Simulation summary

[MACE-MPA-0 (machine-learned potential)] palladium copper boride Pd6Cu2B (Fm-3m, no. 225), palladium-site silver, 1 in 24: ΔE_sub = 0.51 eV
[GGA-PBEsol] PtZn2Al (P63/mmc), Ge substituting for Al, 1 in 8: ΔE_sub = 0.78 eV
[GGA-PBEsol] La2YPt4Ga3 intermetallic (C222, no. 21), gallium-site germanium (8-fold site), 1 in 9: ΔE_sub = -0.17 eV
[DFT-LDA] Sc8C3O (R-3m), W substituting for Sc (next to 3 C), 1 in 16 (remark: doubtful: it includes the strain energy of another functional's geometry): ΔE_sub = 0.39 eV
[r²SCAN+rVV10] Sc2Rh4Pt2B (I4/mmm), C substituting for B, 1 in 4: ΔE_sub = 1.35 eV
[DFT-LDA] TaWMo2Se8 (Cm), Sb substituting for Mo (site 1 of 2), 1 in 4 (remark: doubtful: it includes the strain energy of another functional's geometry): ΔE_sub = 4.30 eV
[HSE06+D3(BJ)] TaW3S5Se3 (Pm, no. 6), tungsten-site molybdenum (next to 2 S and 4 Se), 1 in 6 (remark: doubtful: the cells may differ in a second way, such as a distortion that only some of them made, so their differences needn't come from the stated change): ΔE_sub = -0.37 eV
[HSE06 hybrid DFT] hexagonal Ga2S3, gallium-site antimony (site 1 of 2), 1 in 12: ΔE_sub = 2.24 eV
[GGA-PBEsol] stannite Cu2ZnGeTe4, germanium-site silicon, 1 in 4: ΔE_sub = 0.04 eV
[HSE06 hybrid DFT] B2 CoAl (Pm-3m), Ge substituting for Al, 1 in 16: ΔE_sub = 1.49 eV
[r2SCAN meta-GGA] ScBi2AlO6 (P21/c), Cd substituting for Bi, 1 in 8: ΔE_sub = 0.90 eV
[r2SCAN meta-GGA] Zr2PtPdAl2 (P-6m2), Ag substituting for Pd, 1 in 6 (remark: doubtful): ΔE_sub = 1.32 eV
[optPBE-vdW] MgZn5SeTe5 (P1, no. 1), zinc-site gallium (site 1 of 5), 1 in 10 (remark: doubtful: it includes the strain energy of another functional's geometry): ΔE_sub = 1.00 eV
[HSE06 hybrid DFT] MnFe8Pt3 intermetallic (P2/m, no. 10), platinum-site silver (next to 11 Fe and 1 Mn), 1 in 6 (remark: not the ground state; doubtful: it includes the strain energy of another functional's geometry): ΔE_sub = 1.78 eV
[vdW-DF2] ordered Ba0.875Ca0.125 (Fm-3m, no. 225), calcium-site lithium, 1 in 4 (remark: doubtful: it includes the strain energy of another functional's geometry): ΔE_sub = 0.15 eV
[r²SCAN+SOC] ZrNbB2 (C2), N substituting for B (9-fold site), 1 in 14: ΔE_sub = 1.01 eV